Relaxed structures from a DFT study of HfCp(NMe2)3 adsorbed on hydroxylated rutile SnO2(110), with 4.7 terminal OH and 4.7 bridging OH per nm²

They can include metastable forms and reference structures, such as a clean host or a free molecule. Learned potentials proposed many of the starting structures, and made any amorphous part.

A slab (C11H47HfN3O108Sn48), relaxed in r2SCAN+rVV10 with the first 90 atoms held:
218
Lattice="11.7086 0 0 4.0184 10.9974 0 0 0 39" pbc="T T F"
H 0.828 0.143 5.003
H 3.453 1.976 5.006
H 6.062 3.806 5
H 8.692 5.643 5.003
H 11.317 7.475 5.007
H 13.927 9.304 5.001
O 2.922 1.295 5.444
O 5.537 3.125 5.444
O 8.164 4.962 5.444
O 10.786 6.794 5.445
O 13.402 8.622 5.445
O 4.319 10.459 5.444
H 6.565 1.755 5.693
H 9.187 3.588 5.692
H 11.807 5.422 5.694
H 2.718 7.256 5.695
H 5.341 9.089 5.694
H 7.963 10.921 5.693
O 7.095 1.01 6.107
O 9.716 2.843 6.107
O 12.337 4.676 6.109
O 3.249 6.51 6.108
O 5.871 8.343 6.108
O 8.492 10.176 6.108
O 9.669 0.12 7.24
O 12.29 1.953 7.241
O 3.202 3.786 7.242
O 5.824 5.619 7.24
O 8.445 7.452 7.241
O 11.066 9.284 7.242
Sn 2.659 1.777 7.392
Sn 5.279 3.61 7.392
Sn 7.901 5.443 7.391
Sn 10.522 7.275 7.392
Sn 13.143 9.109 7.392
Sn 4.056 10.942 7.392
Sn 8.5 1.793 7.465
Sn 11.122 3.626 7.466
Sn 2.034 5.459 7.466
Sn 4.655 7.292 7.465
Sn 7.277 9.125 7.465
Sn 9.898 10.958 7.466
O 4.719 1.633 7.638
O 7.339 3.466 7.635
O 9.961 5.299 7.638
O 12.582 7.132 7.638
O 3.494 8.965 7.635
O 6.116 10.798 7.637
O 7.262 0.776 8.745
O 9.883 2.609 8.745
O 12.504 4.442 8.746
O 3.417 6.274 8.745
O 6.038 8.107 8.745
O 8.659 9.94 8.746
O 11.658 0.071 9.449
O 2.571 1.904 9.449
O 5.192 3.738 9.449
O 7.813 5.571 9.449
O 10.434 7.403 9.45
O 13.056 9.236 9.45
Sn 1.314 0.911 10.747
O 5.114 1.058 10.712
Sn 3.936 2.744 10.747
O 7.735 2.891 10.712
Sn 6.556 4.577 10.747
O 10.356 4.724 10.713
Sn 9.178 6.41 10.747
O 12.977 6.557 10.713
Sn 11.799 8.243 10.747
O 3.89 8.39 10.713
Sn 14.42 10.076 10.748
O 6.511 10.223 10.714
Sn 7.173 0.904 10.802
Sn 9.794 2.737 10.802
Sn 12.415 4.57 10.802
Sn 3.328 6.403 10.802
Sn 5.949 8.236 10.802
Sn 8.57 10.069 10.803
O 9.226 0.759 10.857
O 11.847 2.592 10.857
O 2.76 4.425 10.857
O 5.381 6.258 10.858
O 8.002 8.091 10.858
O 10.623 9.924 10.857
O 2.657 1.782 12.054
O 5.278 3.615 12.054
O 7.899 5.448 12.054
O 10.52 7.28 12.055
O 13.141 9.114 12.055
O 4.054 10.947 12.054
O 12.358 4.644 12.846
O 3.272 6.481 12.845
O 5.894 8.315 12.843
O 8.53 10.136 12.848
O 7.131 0.969 12.852
O 9.749 2.797 12.853
O 9.642 0.164 14.048
O 3.173 3.833 14.027
O 5.796 5.669 14.026
Sn 11.696 0.022 14.095
Sn 2.616 1.857 14.106
O 12.268 2 14.063
Sn 5.231 3.685 14.097
Sn 7.843 5.512 14.11
Sn 4.621 7.343 14.149
Sn 10.468 7.348 14.097
O 8.412 7.493 14.059
Sn 7.242 9.181 14.14
Sn 13.094 9.183 14.098
O 11.04 9.329 14.053
Sn 5.856 0.018 14.159
O 4.671 1.693 14.175
Sn 8.463 1.842 14.165
O 7.293 3.526 14.176
Sn 11.082 3.678 14.156
O 9.902 5.362 14.192
Sn 13.707 5.509 14.15
O 12.528 7.198 14.195
O 3.443 9.032 14.193
O 6.066 10.868 14.194
O 12.447 4.519 15.446
O 3.363 6.352 15.448
O 5.984 8.194 15.44
O 8.606 10.026 15.442
O 7.21 0.859 15.485
O 9.82 2.682 15.465
O 11.604 0.154 16.149
O 5.158 3.795 16.12
O 2.574 1.981 16.169
O 7.739 5.596 16.176
O 10.374 7.472 16.15
O 13.003 9.322 16.157
O 10.301 4.789 17.237
O 12.929 6.628 17.266
O 3.834 8.452 17.274
O 6.469 10.289 17.259
Sn 1.297 0.975 17.405
O 5.097 1.107 17.361
O 7.687 2.916 17.39
Sn 9.125 6.449 17.421
Sn 11.765 8.283 17.419
Sn 14.396 10.123 17.427
Sn 3.945 2.828 17.484
Sn 9.748 2.814 17.52
Sn 6.479 4.601 17.498
Sn 12.356 4.651 17.5
Sn 3.287 6.463 17.507
Sn 5.898 8.314 17.491
Sn 8.522 10.133 17.479
Sn 7.136 0.963 17.571
O 2.699 4.477 17.648
O 5.355 6.335 17.65
O 7.974 8.134 17.647
O 9.212 0.797 17.728
O 11.821 2.632 17.657
O 10.597 9.946 17.655
O 2.667 1.739 18.8
O 5.254 3.645 18.752
O 7.931 5.43 18.811
O 10.54 7.243 18.783
O 13.176 9.067 18.796
O 4.126 10.886 18.763
H 3.187 0.984 19.185
H 8.484 4.69 19.206
H 11.072 6.495 19.194
H 13.712 8.306 19.18
H 4.663 10.137 19.167
O 9.564 3.409 19.451
O 12.062 5.108 19.456
O 3.005 6.944 19.466
O 5.662 8.794 19.458
O 8.258 10.567 19.458
H 6.064 0.417 19.708
O 6.882 0.951 19.674
H 11.423 4.466 19.805
H 2.44 6.273 19.875
H 5.12 8.115 19.883
H 7.713 9.872 19.856
H 9.22 2.737 20.074
H 5.901 2.779 20.306
H 10.383 9.398 20.32
H 9.707 0.101 20.385
H 10.921 1.371 20.519
H 3.778 3.316 20.869
H 5.57 4.893 21.05
C 10.187 0.786 21.082
H 4.079 1.589 21.135
N 5.783 2.811 21.33
C 10.635 9.649 21.337
H 7.215 4.353 21.439
H 12.814 9.269 21.392
C 4.326 2.594 21.479
N 9.203 1.661 21.711
C 6.158 4.203 21.663
H 10.739 0.197 21.83
H 10.51 3.313 21.759
C 11.918 9.58 21.904
Hf 7.249 1.1 21.98
H 8.674 10.265 22.204
C 9.737 10.115 22.329
C 9.897 2.716 22.445
H 4.015 2.693 22.516
H 5.996 4.409 22.717
H 9.187 3.375 22.942
H 10.575 2.296 23.2
C 11.82 9.971 23.262
C 10.47 10.288 23.53
N 7.126 2.093 23.807
H 5.191 2.935 23.899
H 12.633 10.005 23.97
H 9 1.248 24.324
C 6.013 2.645 24.544
H 10.071 10.622 24.476
C 8.131 1.711 24.787
H 6.313 3.534 25.12
H 5.614 1.921 25.276
H 8.485 2.592 25.342
H 7.728 1.002 25.53

A slab (C11H47HfN3O108Sn48), relaxed in r2SCAN+rVV10 with the first 90 atoms held:
218
Lattice="11.7086 0 0 4.0184 10.9974 0 0 0 39" pbc="T T F"
H 0.828 0.143 5.003
H 3.453 1.976 5.006
H 6.062 3.806 5
H 8.692 5.643 5.003
H 11.317 7.475 5.007
H 13.927 9.304 5.001
O 2.922 1.295 5.444
O 5.537 3.125 5.444
O 8.164 4.962 5.444
O 10.786 6.794 5.445
O 13.402 8.622 5.445
O 4.319 10.459 5.444
H 6.565 1.755 5.693
H 9.187 3.588 5.692
H 11.807 5.422 5.694
H 2.718 7.256 5.695
H 5.341 9.089 5.694
H 7.963 10.921 5.693
O 7.095 1.01 6.107
O 9.716 2.843 6.107
O 12.337 4.676 6.109
O 3.249 6.51 6.108
O 5.871 8.343 6.108
O 8.492 10.176 6.108
O 9.669 0.12 7.24
O 12.29 1.953 7.241
O 3.202 3.786 7.242
O 5.824 5.619 7.24
O 8.445 7.452 7.241
O 11.066 9.284 7.242
Sn 2.659 1.777 7.392
Sn 5.279 3.61 7.392
Sn 7.901 5.443 7.391
Sn 10.522 7.275 7.392
Sn 13.143 9.109 7.392
Sn 4.056 10.942 7.392
Sn 8.5 1.793 7.465
Sn 11.122 3.626 7.466
Sn 2.034 5.459 7.466
Sn 4.655 7.292 7.465
Sn 7.277 9.125 7.465
Sn 9.898 10.958 7.466
O 4.719 1.633 7.638
O 7.339 3.466 7.635
O 9.961 5.299 7.638
O 12.582 7.132 7.638
O 3.494 8.965 7.635
O 6.116 10.798 7.637
O 7.262 0.776 8.745
O 9.883 2.609 8.745
O 12.504 4.442 8.746
O 3.417 6.274 8.745
O 6.038 8.107 8.745
O 8.659 9.94 8.746
O 11.658 0.071 9.449
O 2.571 1.904 9.449
O 5.192 3.738 9.449
O 7.813 5.571 9.449
O 10.434 7.403 9.45
O 13.056 9.236 9.45
Sn 1.314 0.911 10.747
O 5.114 1.058 10.712
Sn 3.936 2.744 10.747
O 7.735 2.891 10.712
Sn 6.556 4.577 10.747
O 10.356 4.724 10.713
Sn 9.178 6.41 10.747
O 12.977 6.557 10.713
Sn 11.799 8.243 10.747
O 3.89 8.39 10.713
Sn 14.42 10.076 10.748
O 6.511 10.223 10.714
Sn 7.173 0.904 10.802
Sn 9.794 2.737 10.802
Sn 12.415 4.57 10.802
Sn 3.328 6.403 10.802
Sn 5.949 8.236 10.802
Sn 8.57 10.069 10.803
O 9.226 0.759 10.857
O 11.847 2.592 10.857
O 2.76 4.425 10.857
O 5.381 6.258 10.858
O 8.002 8.091 10.858
O 10.623 9.924 10.857
O 2.657 1.782 12.054
O 5.278 3.615 12.054
O 7.899 5.448 12.054
O 10.52 7.28 12.055
O 13.141 9.114 12.055
O 4.054 10.947 12.054
O 7.121 0.976 12.849
O 9.743 2.81 12.847
O 12.367 4.643 12.849
O 8.52 10.142 12.85
O 3.279 6.476 12.851
O 5.897 8.306 12.851
O 9.641 0.165 14.043
O 12.264 1.999 14.045
O 3.176 3.83 14.046
O 5.795 5.663 14.048
O 8.419 7.496 14.046
O 11.038 9.33 14.043
Sn 11.695 0.021 14.098
Sn 2.607 1.853 14.1
Sn 5.228 3.686 14.1
Sn 7.849 5.519 14.098
Sn 10.471 7.351 14.098
Sn 13.091 9.184 14.098
Sn 5.844 0.013 14.158
O 4.666 1.699 14.195
Sn 8.465 1.845 14.151
O 7.287 3.532 14.195
Sn 11.087 3.68 14.153
O 9.908 5.364 14.191
Sn 13.711 5.513 14.156
O 12.53 7.197 14.194
Sn 4.619 7.345 14.164
O 3.442 9.032 14.191
Sn 7.242 9.177 14.153
O 6.064 10.864 14.195
O 9.832 2.679 15.448
O 7.209 0.855 15.457
O 12.455 4.518 15.453
O 3.364 6.344 15.463
O 5.993 8.181 15.455
O 8.607 10.015 15.456
O 11.607 0.152 16.154
O 2.519 1.983 16.161
O 5.14 3.81 16.16
O 7.757 5.648 16.157
O 10.384 7.48 16.156
O 12.996 9.316 16.151
O 10.295 4.784 17.239
O 3.84 8.454 17.228
O 5.062 1.121 17.276
O 7.689 2.955 17.284
O 12.93 6.619 17.288
O 6.462 10.287 17.276
Sn 1.28 0.961 17.437
Sn 3.901 2.795 17.439
Sn 6.524 4.628 17.435
Sn 9.143 6.462 17.43
Sn 11.765 8.293 17.436
Sn 14.389 10.123 17.425
Sn 7.125 0.976 17.515
Sn 9.747 2.808 17.499
Sn 12.363 4.644 17.504
Sn 3.277 6.48 17.531
Sn 5.894 8.309 17.511
Sn 8.521 10.14 17.512
O 9.202 0.803 17.67
O 11.822 2.634 17.656
O 2.732 4.471 17.691
O 5.355 6.296 17.668
O 7.972 8.133 17.673
O 10.597 9.966 17.671
O 2.686 1.744 18.802
O 5.319 3.569 18.795
O 7.93 5.414 18.799
O 10.547 7.238 18.794
O 13.178 9.068 18.776
O 4.082 10.905 18.794
H 3.216 0.998 19.212
H 5.85 2.82 19.205
H 8.461 4.67 19.208
H 11.086 6.478 19.185
H 13.718 8.319 19.196
H 4.616 10.152 19.196
O 11.986 5.082 19.443
O 6.858 1.446 19.468
O 9.533 3.316 19.458
O 3.082 7.083 19.45
O 5.591 8.774 19.459
O 8.268 10.616 19.469
H 11.32 4.443 19.747
H 4.955 8.132 19.817
H 6.309 0.77 19.89
H 9.044 2.633 19.938
H 7.74 9.934 19.907
H 2.801 6.452 20.153
H 3.564 4.135 20.45
H 11.501 9.469 20.654
H 1.898 3.874 20.946
H 13.886 9.604 20.973
H 4.818 5.961 21.227
C 2.879 4.173 21.304
H 10.121 6.004 21.397
H 10.521 8.383 21.642
H 11.58 3.765 21.726
C 11.393 9.034 21.657
N 2.85 5.512 21.883
H 3.239 3.429 22.033
N 12.586 8.31 22.043
C 13.748 9.186 21.978
C 4.224 5.93 22.152
C 10.597 5.677 22.311
H 14.664 8.656 22.252
H 11.193 9.868 22.349
C 11.369 4.508 22.478
H 4.257 6.916 22.617
H 13.642 10.037 22.668
H 4.727 5.225 22.831
Hf 12.965 6.467 22.854
C 10.553 6.351 23.557
C 11.809 4.46 23.822
H 10.051 7.287 23.755
H 12.431 3.691 24.257
C 11.295 5.595 24.492
N 13.967 7.094 24.512
H 3.125 5.188 24.717
H 13.135 9.006 24.698
C 2.959 6.1 25.298
C 13.701 8.284 25.286
H 11.463 5.853 25.527
H 3.945 6.466 25.62
H 14.634 8.766 25.615
H 2.401 5.823 26.208
H 13.12 8.058 26.196
